Computed values

trirutile Ta₂VO₆; r2SCAN+U; Δa/a (%) per 1% ΔV/V 0.37; Δc/c (%) per 1% ΔV/V 0.27
BaBiF₅ [C2/c, no. 15]; r²SCAN; minimum Bi–F interatomic distance 2.33 Å; minimum Ba–F interatomic distance 2.70 Å
Ag2MnSnS4 [Pmn21]; r2SCAN and PBEsol+U; strongest infrared line wavenumber 323 cm-1; intensity of the strongest IR band 318 km/mol; total infrared intensity 1815 km/mol; maximum polar LO phonon wavenumber 360 cm-1
GeSb2Se4 [R-3m], holes; r2SCAN+SOC (remark: The undoped crystal's own electrons and holes change the coefficient by 10 μV/K or more up to 10¹⁹ per cm³ at 600 K and up to 10¹⁹ at 900 K, and the second set's often at heavier doping and lower temperature too. Those values hang on the gap, and on giving electrons and holes the same relaxation time. r2SCAN usually makes a gap too narrow. HSE06 gives these bands a gap of 0.30 eV); S (900 K, doping 1e+18 cm⁻³) 54 μV K⁻¹; S (900 K, doping 1e+19 cm⁻³) 207 μV K⁻¹; S (900 K, doping 1e+20 cm⁻³) 253 μV K⁻¹; S (900 K, doping 1e+21 cm⁻³) 111 μV K⁻¹